Calculated properties

Task: estimate the r²SCAN result for an O atom (bonded to 1 In and 2 Ga; to 3 Ga without the defect; 3.27 Å from the defect) at an O vacancy holding one H (charge -1; as H on metal; the missing O was bonded to 3 Ga; nearest metals Ga at 1.5 Å, Ga at 2.1 Å, Ga at 2.4 Å, Ga at 3.7 Å and Ga at 3.8 Å) in amorphous In-Ga-Zn-O (In:Ga:Zn = 1:4:1) (remark: such values missed their lab check; a learned potential made the glass; metals trap two of the electrons, and in HSE06 such forms are almost never as stable as charge +1).
Answer: NQCC C_Q for ¹⁷O 5.50 MHz and electric field gradient asymmetry parameter 0.59

Q: What does r²SCAN give for an O atom (bonded to 3 In; to 3 In and 1 Zn without the defect; 2.59 Å from the defect) at an O vacancy (charge +2; the missing O was bonded to 1 In and 2 Zn; nearest metals Zn at 2.1 Å, Zn at 2.1 Å, In at 2.5 Å, In at 3.4 Å and Zn at 3.5 Å) in amorphous In-Zn oxide (In:Zn = 1:1) (remark: such values missed their lab check; a learned potential made the glass)?
A: The NQCC C_Q for ¹⁷O is 5.68 MHz and the electric field gradient asymmetry parameter is 0.40.

Q: What does HSE06 on r²SCAN geometries give for an O atom (bonded to 2 In and 1 Ga; 3.34 Å from the defect) at an O vacancy (charge 0; the missing O was bonded to 2 In and 2 Ga; nearest metals Ga at 1.5 Å, In at 1.8 Å, In at 2.2 Å, Ga at 2.5 Å and Ga at 3.7 Å) in amorphous In-Ga-O with In:Ga = 1:2 (remark: such values missed their lab check; a learned potential made the glass)?
A: The NQCC C_Q for ¹⁷O is 4.97 MHz.

Task: estimate the HSE06 on r²SCAN geometries result for an O atom (bonded to 2 In and 2 Zn; to 3 In and 1 Zn without the defect; 2.08 Å from the defect) at an O vacancy (charge +2; the missing O was bonded to 2 In and 1 Zn; nearest metals Zn at 1.5 Å, In at 2.1 Å, Zn at 2.7 Å, In at 2.9 Å and Zn at 3.1 Å) in amorphous In-Zn-O with In:Zn = 2:1 (remark: such values missed their lab check; a learned potential made the glass).
Answer: NQCC C_Q for ¹⁷O 3.91 MHz

Task: estimate the r²SCAN result for an O atom (bonded to 3 In and 1 Ga at 1.96 to 2.29 Å) in amorphous In-Ga-O with In:Ga = 2:1 (pristine structure from quench run 3) (remark: such values missed their lab check; a learned potential made the glass).
Answer: NQCC C_Q for ¹⁷O -2.50 MHz and electric field gradient asymmetry parameter 0.51

Q: What does r²SCAN give for an O atom (bonded to 1 In and 2 Ga; 3.60 Å from the defect) at interstitial H (charge -1; as a hydroxyl; nearest metals In at 2.4 Å, Ga at 2.6 Å, In at 2.8 Å, Ga at 3.1 Å and Ga at 3.3 Å) in amorphous In-Ga-O with In:Ga = 1:1 (remark: such values missed their lab check; a learned potential made the glass; metals trap two of the electrons, and in HSE06 such forms are almost never as stable as charge +1)?
A: The NQCC C_Q for ¹⁷O is -6.13 MHz and the electric field gradient asymmetry parameter is 0.82.

Task: estimate the HSE06 on r²SCAN geometries result for an O atom (bonded to 2 Ga and 1 Zn; 2.68 Å from the defect) at interstitial H (charge +1; as a hydroxyl; nearest metals Ga at 2.5 Å, Ga at 2.6 Å, Ga at 3.1 Å, Ga at 3.4 Å and Ga at 3.5 Å) in amorphous Ga-Zn oxide (Ga:Zn = 5:1) (remark: such values missed their lab check; a learned potential made the glass).
Answer: NQCC C_Q for ¹⁷O 4.76 MHz

Q: What does r²SCAN give for an O atom (bonded to 2 Ga and 1 Zn; 3.30 Å from the defect) at interstitial H (charge -1; as H on metal; nearest metals Ga at 1.6 Å, Ga at 2.5 Å, Zn at 2.7 Å, Ga at 2.8 Å and Zn at 3.0 Å) in amorphous Ga-Zn oxide (Ga:Zn = 1:1) (remark: such values missed their lab check; a learned potential made the glass; usually not the lowest form at this charge; includes a lasting rearrangement of the glass)?
A: The NQCC C_Q for ¹⁷O is 4.50 MHz and the electric field gradient asymmetry parameter is 0.87.

Q: What does HSE06 on r²SCAN geometries give for an O atom (bonded to 1 In and 3 Zn at 1.95 to 2.16 Å) in amorphous In-Ga-Zn-O (In:Ga:Zn = 2:1:3) (pristine structure from quench run 5) (remark: such values missed their lab check; a learned potential made the glass)?
A: The NQCC C_Q for ¹⁷O is 2.50 MHz.

Q: What does r²SCAN give for an O atom (bonded to 1 In and 3 Zn; 3.07 Å from the defect) (the higher in coupling of 2 such) at an O vacancy (charge 0; the missing O was bonded to 4 Zn; nearest metals Zn at 1.5 Å, Zn at 1.6 Å, Zn at 1.7 Å, Zn at 2.9 Å and Zn at 3.2 Å) in amorphous In-Ga-Zn-O (In:Ga:Zn = 5:1:6) (remark: such values missed their lab check; a learned potential made the glass)?
A: The NQCC C_Q for ¹⁷O is 1.67 MHz and the electric field gradient asymmetry parameter is 0.32.

Task: estimate the r²SCAN result for an O atom (bonded to 3 In and 1 Zn; 3.29 Å from the defect) at an O vacancy (charge +2; the missing O was bonded to 4 In; nearest metals In at 2.3 Å, In at 2.7 Å, In at 2.7 Å, In at 2.8 Å and In at 3.4 Å) in amorphous In-Zn-O with In:Zn = 5:1 (remark: such values missed their lab check; a learned potential made the glass).
Answer: NQCC C_Q for ¹⁷O 3.55 MHz and electric field gradient asymmetry parameter 0.14

Task: estimate the r²SCAN result for an O atom (bonded to 1 In and 2 Ga; 3.95 Å from the defect) at interstitial H (charge -1; as H on metal; nearest metals In at 1.8 Å, Zn at 1.9 Å, Ga at 2.3 Å, In at 2.6 Å and In at 3.5 Å) in amorphous In-Ga-Zn-O (In:Ga:Zn = 2:3:1) (remark: such values missed their lab check; a learned potential made the glass; usually not the lowest form at this charge; includes a lasting rearrangement of the glass).
Answer: NQCC C_Q for ¹⁷O 3.37 MHz and electric field gradient asymmetry parameter 0.72

Task: estimate the r²SCAN result for an O atom (bonded to 2 In and 2 Zn; 3.91 Å from the defect) at interstitial H (charge -1; as H on metal; nearest metals Zn at 1.6 Å, Zn at 1.7 Å, Zn at 3.2 Å, Zn at 3.2 Å and Zn at 3.2 Å) in amorphous In-Zn-O with In:Zn = 1:2 (remark: such values missed their lab check; a learned potential made the glass; usually not the lowest form at this charge).
Answer: NQCC C_Q for ¹⁷O 1.74 MHz and electric field gradient asymmetry parameter 0.77

Q: What does r²SCAN give for an O atom (bonded to 1 In, 1 Ga and 1 Zn; 2.79 Å from the defect) at an O vacancy with one H 3.6 Å away (charge -1; as H on metal; the missing O was bonded to 2 In and 1 Ga; the metals nearest to the vacant site are Zn at 1.5 Å, In at 1.9 Å, Zn at 2.1 Å, Zn at 2.6 Å and Ga at 3.0 Å) in amorphous InGaZnO4 (cooled at 270 K/ps) (remark: such values missed their lab check; a learned potential made the glass; metals trap two of the electrons, and in HSE06 such forms are almost never as stable as charge +1; includes a lasting rearrangement of the glass)?
A: The NQCC C_Q for ¹⁷O is 6.15 MHz and the electric field gradient asymmetry parameter is 0.36.

Q: What does r²SCAN give for an O atom (bonded to 1 In, 1 Ga and 1 Zn at 1.82 to 2.23 Å) in amorphous In-Ga-Zn-O (In:Ga:Zn = 3:2:1) (pristine structure from quench run 7) (remark: such values missed their lab check; a learned potential made the glass)?
A: The NQCC C_Q for ¹⁷O is -3.58 MHz and the electric field gradient asymmetry parameter is 0.59.

Task: estimate the r²SCAN result for an O atom (of a hydroxyl; neighbours Ga at 1.89 Å (which has 4 O), Zn at 2.10 Å (3 O), Zn at 2.44 Å (5 O); H at 0.995 Å; 1.0 Å from the defect) at an O vacancy holding two H (charge +2; as one H on metal and a hydroxyl; the missing O was bonded to 4 Zn; nearest metals Zn at 1.9 Å, Zn at 2.0 Å, Zn at 2.4 Å, Zn at 2.7 Å and Zn at 3.5 Å) in amorphous Ga-Zn-O with Ga:Zn = 1:5 (remark: such values missed their lab check; a learned potential made the glass).
Answer: NQCC C_Q for ¹⁷O -5.01 MHz and electric field gradient asymmetry parameter 0.67